Q: What does r²SCAN give for CdAl4As4S (R3m, no. 160)?
A: The 298 K rms displacement ⟨u_c²⟩^(1/2) of sulfur atoms is 0.088 Å and the u_rms of S perpendicular to c at 298 K is 0.109 Å.

Q: What does r²SCAN give for Cu2ZnTiS4 (I-42m)?
A: The 298 K rms displacement ⟨u_c²⟩^(1/2) of copper atoms is 0.137 Å, the u_rms of Cu perpendicular to c at 298 K is 0.125 Å, the 298 K rms displacement ⟨u_c²⟩^(1/2) of zinc atoms is 0.116 Å, the u_rms of Zn perpendicular to c at 298 K is 0.117 Å, the 298 K rms displacement ⟨u_c²⟩^(1/2) of titanium atoms is 0.096 Å and the u_rms of Ti perpendicular to c at 298 K is 0.093 Å.

Q: What does r2SCAN+U give for olivine MgCoSiO4?
A: The √⟨u_a²⟩ of Si at 298 K is 0.065 Å, the square root of the b-axis mean-square displacement of Si at 298 K is 0.063 Å, the 298 K rms displacement ⟨u_c²⟩^(1/2) of silicon atoms is 0.054 Å, the √⟨u_a²⟩ of O at 298 K is 0.078 Å, the square root of the b-axis mean-square displacement of O at 298 K is 0.074 Å and the 298 K rms displacement ⟨u_c²⟩^(1/2) of oxygen atoms is 0.069 Å.

Q: What does r2SCAN+U give for Ba3Nb2MoO9 (P-3m1)?
A: The 298 K rms displacement ⟨u_c²⟩^(1/2) of oxygen atoms is 0.080 Å and the u_rms of O perpendicular to c at 298 K is 0.080 Å.

Task: estimate the r²SCAN result for Mn2GaCr3Se8 (R-3m).
Answer: 298 K rms displacement ⟨u_c²⟩^(1/2) of manganese atoms 0.098 Å, u_rms of Mn perpendicular to c at 298 K 0.097 Å, 298 K rms displacement ⟨u_c²⟩^(1/2) of gallium atoms 0.092 Å, u_rms of Ga perpendicular to c at 298 K 0.111 Å, 298 K rms displacement ⟨u_c²⟩^(1/2) of chromium atoms 0.084 Å and u_rms of Cr perpendicular to c at 298 K 0.083 Å

Q: What does r2SCAN+rVV10 give for cesium thiocyanate (Pnma, no. 62)?
A: The √⟨u_a²⟩ of N at 298 K is 0.208 Å, the square root of the b-axis mean-square displacement of N at 298 K is 0.206 Å, the 298 K rms displacement ⟨u_c²⟩^(1/2) of nitrogen atoms is 0.195 Å, the √⟨u_a²⟩ of S at 298 K is 0.199 Å, the square root of the b-axis mean-square displacement of S at 298 K is 0.210 Å and the 298 K rms displacement ⟨u_c²⟩^(1/2) of sulfur atoms is 0.199 Å.

Task: estimate the r2SCAN+rVV10 result for Ba2Zn2As3 (C2/m, no. 12).
Answer: √⟨u_a²⟩ of Ba at 298 K 0.099 Å, square root of the b-axis mean-square displacement of Ba at 298 K 0.095 Å, 298 K rms displacement ⟨u_c²⟩^(1/2) of barium atoms 0.094 Å, √⟨u_a²⟩ of Zn at 298 K 0.110 Å, square root of the b-axis mean-square displacement of Zn at 298 K 0.107 Å and 298 K rms displacement ⟨u_c²⟩^(1/2) of zinc atoms 0.113 Å

Q: What does r2SCAN+U give for Ba3Fe2PtO9 (P63mc, no. 186)?
A: The 298 K rms displacement ⟨u_c²⟩^(1/2) of barium atoms is 0.083 Å, the u_rms of Ba perpendicular to c at 298 K is 0.075 Å, the 298 K rms displacement ⟨u_c²⟩^(1/2) of iron atoms is 0.063 Å, the u_rms of Fe perpendicular to c at 298 K is 0.064 Å, the 298 K rms displacement ⟨u_c²⟩^(1/2) of platinum atoms is 0.053 Å and the u_rms of Pt perpendicular to c at 298 K is 0.055 Å.

Task: estimate the r²SCAN result for La3FeInS7 (P63, no. 173).
Answer: 298 K rms displacement ⟨u_c²⟩^(1/2) of lanthanum atoms 0.108 Å, u_rms of La perpendicular to c at 298 K 0.097 Å, 298 K rms displacement ⟨u_c²⟩^(1/2) of iron atoms 0.108 Å, u_rms of Fe perpendicular to c at 298 K 0.118 Å, 298 K rms displacement ⟨u_c²⟩^(1/2) of indium atoms 0.086 Å and u_rms of In perpendicular to c at 298 K 0.113 Å

Q: What does r2SCAN+U give for CaVO2 (R-3m, no. 166)?
A: The 298 K rms displacement ⟨u_c²⟩^(1/2) of calcium atoms is 0.069 Å, the u_rms of Ca perpendicular to c at 298 K is 0.063 Å, the 298 K rms displacement ⟨u_c²⟩^(1/2) of vanadium atoms is 0.061 Å, the u_rms of V perpendicular to c at 298 K is 0.061 Å, the 298 K rms displacement ⟨u_c²⟩^(1/2) of oxygen atoms is 0.069 Å and the u_rms of O perpendicular to c at 298 K is 0.069 Å.

Q: What does r2SCAN+rVV10 give for CeSe2Br2 (C2/m)?
A: The √⟨u_a²⟩ of Br at 298 K is 0.150 Å, the square root of the b-axis mean-square displacement of Br at 298 K is 0.168 Å and the 298 K rms displacement ⟨u_c²⟩^(1/2) of bromine atoms is 0.138 Å.

Q: What does r²SCAN give for SrBiO2(NO3) (Cm, no. 8)?
A: The √⟨u_a²⟩ of Sr at 298 K is 0.103 Å, the square root of the b-axis mean-square displacement of Sr at 298 K is 0.107 Å, the 298 K rms displacement ⟨u_c²⟩^(1/2) of strontium atoms is 0.097 Å, the √⟨u_a²⟩ of Bi at 298 K is 0.085 Å, the square root of the b-axis mean-square displacement of Bi at 298 K is 0.104 Å and the 298 K rms displacement ⟨u_c²⟩^(1/2) of bismuth atoms is 0.095 Å.

Task: estimate the r²SCAN result for AgPdInO4 (Imma, no. 74).
Answer: √⟨u_a²⟩ of Ag at 298 K 0.114 Å, square root of the b-axis mean-square displacement of Ag at 298 K 0.110 Å, 298 K rms displacement ⟨u_c²⟩^(1/2) of silver atoms 0.110 Å, √⟨u_a²⟩ of Pd at 298 K 0.061 Å, square root of the b-axis mean-square displacement of Pd at 298 K 0.069 Å and 298 K rms displacement ⟨u_c²⟩^(1/2) of palladium atoms 0.065 Å

Q: What does r²SCAN give for Tl3ThF7 (Cmcm, no. 63)?
A: The √⟨u_a²⟩ of F at 298 K is 0.161 Å, the square root of the b-axis mean-square displacement of F at 298 K is 0.152 Å and the 298 K rms displacement ⟨u_c²⟩^(1/2) of fluorine atoms is 0.137 Å.

Task: estimate the r2SCAN+U result for Sr2CrO4Cl (Pbcm, no. 57).
Answer: √⟨u_a²⟩ of Cl at 298 K 0.140 Å, square root of the b-axis mean-square displacement of Cl at 298 K 0.162 Å, 298 K rms displacement ⟨u_c²⟩^(1/2) of chlorine atoms 0.109 Å, √⟨u_a²⟩ of O at 298 K 0.096 Å, square root of the b-axis mean-square displacement of O at 298 K 0.097 Å and 298 K rms displacement ⟨u_c²⟩^(1/2) of oxygen atoms 0.101 Å

Q: What does r²SCAN give for YIrSn (Pnma, no. 62)?
A: The √⟨u_a²⟩ of Sn at 298 K is 0.090 Å, the square root of the b-axis mean-square displacement of Sn at 298 K is 0.075 Å and the 298 K rms displacement ⟨u_c²⟩^(1/2) of tin atoms is 0.077 Å.

Q: What does r2SCAN+rVV10 give for SmSI (R-3m, no. 166)?
A: The 298 K rms displacement ⟨u_c²⟩^(1/2) of samarium atoms is 0.119 Å, the u_rms of Sm perpendicular to c at 298 K is 0.108 Å, the 298 K rms displacement ⟨u_c²⟩^(1/2) of sulfur atoms is 0.120 Å, the u_rms of S perpendicular to c at 298 K is 0.110 Å, the 298 K rms displacement ⟨u_c²⟩^(1/2) of iodine atoms is 0.118 Å and the u_rms of I perpendicular to c at 298 K is 0.135 Å.

Task: estimate the r²SCAN result for Cu2MnGeS4 (I-42m, no. 121).
Answer: 298 K rms displacement ⟨u_c²⟩^(1/2) of sulfur atoms 0.096 Å and u_rms of S perpendicular to c at 298 K 0.097 Å

Task: estimate the r²SCAN result for monoclinic lithium boron nitride.
Answer: √⟨u_a²⟩ of Li at 298 K 0.118 Å, square root of the b-axis mean-square displacement of Li at 298 K 0.126 Å, 298 K rms displacement ⟨u_c²⟩^(1/2) of lithium atoms 0.116 Å, √⟨u_a²⟩ of B at 298 K 0.081 Å, square root of the b-axis mean-square displacement of B at 298 K 0.090 Å and 298 K rms displacement ⟨u_c²⟩^(1/2) of boron atoms 0.088 Å

Task: estimate the r²SCAN result for gadolinium niobate (C2/c, no. 15).
Answer: √⟨u_a²⟩ of O at 298 K 0.087 Å, square root of the b-axis mean-square displacement of O at 298 K 0.083 Å and 298 K rms displacement ⟨u_c²⟩^(1/2) of oxygen atoms 0.086 Å

Q: What does r²SCAN give for GeRuTe (P21/c, no. 14)?
A: The √⟨u_a²⟩ of Ge at 298 K is 0.070 Å, the square root of the b-axis mean-square displacement of Ge at 298 K is 0.069 Å, the 298 K rms displacement ⟨u_c²⟩^(1/2) of germanium atoms is 0.072 Å, the √⟨u_a²⟩ of Ru at 298 K is 0.056 Å, the square root of the b-axis mean-square displacement of Ru at 298 K is 0.056 Å and the 298 K rms displacement ⟨u_c²⟩^(1/2) of ruthenium atoms is 0.058 Å.

Task: estimate the r²SCAN result for Cu2Ti3O8 (C2/m, no. 12).
Answer: √⟨u_a²⟩ of Cu at 298 K 0.078 Å, square root of the b-axis mean-square displacement of Cu at 298 K 0.068 Å, 298 K rms displacement ⟨u_c²⟩^(1/2) of copper atoms 0.098 Å, √⟨u_a²⟩ of Ti at 298 K 0.131 Å, square root of the b-axis mean-square displacement of Ti at 298 K 0.079 Å and 298 K rms displacement ⟨u_c²⟩^(1/2) of titanium atoms 0.084 Å

Q: What does r²SCAN give for ytterbium(II) chloride (Pbca, no. 61)?
A: The √⟨u_a²⟩ of Yb at 298 K is 0.115 Å, the square root of the b-axis mean-square displacement of Yb at 298 K is 0.114 Å, the 298 K rms displacement ⟨u_c²⟩^(1/2) of ytterbium atoms is 0.107 Å, the √⟨u_a²⟩ of Cl at 298 K is 0.129 Å, the square root of the b-axis mean-square displacement of Cl at 298 K is 0.126 Å and the 298 K rms displacement ⟨u_c²⟩^(1/2) of chlorine atoms is 0.120 Å.

Task: estimate the r²SCAN result for Pt3Si (C2/m).
Answer: √⟨u_a²⟩ of Pt at 298 K 0.073 Å, square root of the b-axis mean-square displacement of Pt at 298 K 0.072 Å, 298 K rms displacement ⟨u_c²⟩^(1/2) of platinum atoms 0.072 Å, √⟨u_a²⟩ of Si at 298 K 0.075 Å, square root of the b-axis mean-square displacement of Si at 298 K 0.085 Å and 298 K rms displacement ⟨u_c²⟩^(1/2) of silicon atoms 0.076 Å

Q: What does r2SCAN+rVV10 give for Ca2MgSbAs (Cmc21, no. 36)?
A: The √⟨u_a²⟩ of Ca at 298 K is 0.102 Å, the square root of the b-axis mean-square displacement of Ca at 298 K is 0.115 Å, the 298 K rms displacement ⟨u_c²⟩^(1/2) of calcium atoms is 0.114 Å, the √⟨u_a²⟩ of Mg at 298 K is 0.097 Å, the square root of the b-axis mean-square displacement of Mg at 298 K is 0.102 Å and the 298 K rms displacement ⟨u_c²⟩^(1/2) of magnesium atoms is 0.109 Å.

Q: What does r²SCAN give for Ca2TiO4 (Fddd, no. 70)?
A: The √⟨u_a²⟩ of Ca at 298 K is 0.087 Å, the square root of the b-axis mean-square displacement of Ca at 298 K is 0.090 Å, the 298 K rms displacement ⟨u_c²⟩^(1/2) of calcium atoms is 0.082 Å, the √⟨u_a²⟩ of Ti at 298 K is 0.073 Å, the square root of the b-axis mean-square displacement of Ti at 298 K is 0.074 Å and the 298 K rms displacement ⟨u_c²⟩^(1/2) of titanium atoms is 0.074 Å.

Q: What does r2SCAN+U give for MgNiF5 (P21/c, no. 14)?
A: The √⟨u_a²⟩ of F at 298 K is 0.103 Å, the square root of the b-axis mean-square displacement of F at 298 K is 0.103 Å and the 298 K rms displacement ⟨u_c²⟩^(1/2) of fluorine atoms is 0.111 Å.

Q: What does r2SCAN+U give for CrGeWO6 (P42nm, no. 102)?
A: The 298 K rms displacement ⟨u_c²⟩^(1/2) of oxygen atoms is 0.059 Å and the u_rms of O perpendicular to c at 298 K is 0.067 Å.

Task: estimate the r²SCAN result for NaAgZr2F11 (P-1).
Answer: √⟨u_a²⟩ of Zr at 298 K 0.108 Å, square root of the b-axis mean-square displacement of Zr at 298 K 0.108 Å, 298 K rms displacement ⟨u_c²⟩^(1/2) of zirconium atoms 0.094 Å, √⟨u_a²⟩ of F at 298 K 0.171 Å, square root of the b-axis mean-square displacement of F at 298 K 0.168 Å and 298 K rms displacement ⟨u_c²⟩^(1/2) of fluorine atoms 0.154 Å

Task: estimate the r2SCAN+rVV10 result for Ba4Te3Se (Cmmm).
Answer: √⟨u_a²⟩ of Se at 298 K 0.116 Å, square root of the b-axis mean-square displacement of Se at 298 K 0.117 Å and 298 K rms displacement ⟨u_c²⟩^(1/2) of selenium atoms 0.115 Å

Task: estimate the r²SCAN result for SrTiTeO6 (P-31c, no. 163).
Answer: 298 K rms displacement ⟨u_c²⟩^(1/2) of strontium atoms 0.076 Å, u_rms of Sr perpendicular to c at 298 K 0.098 Å, 298 K rms displacement ⟨u_c²⟩^(1/2) of titanium atoms 0.104 Å, u_rms of Ti perpendicular to c at 298 K 0.070 Å, 298 K rms displacement ⟨u_c²⟩^(1/2) of tellurium atoms 0.077 Å and u_rms of Te perpendicular to c at 298 K 0.065 Å

Task: estimate the r2SCAN+rVV10 result for BaAg4Te3 (P4/mmm, no. 123).
Answer: 298 K rms displacement ⟨u_c²⟩^(1/2) of silver atoms 0.234 Å, u_rms of Ag perpendicular to c at 298 K 0.201 Å, 298 K rms displacement ⟨u_c²⟩^(1/2) of barium atoms 0.204 Å, u_rms of Ba perpendicular to c at 298 K 0.128 Å, 298 K rms displacement ⟨u_c²⟩^(1/2) of tellurium atoms 0.145 Å and u_rms of Te perpendicular to c at 298 K 0.183 Å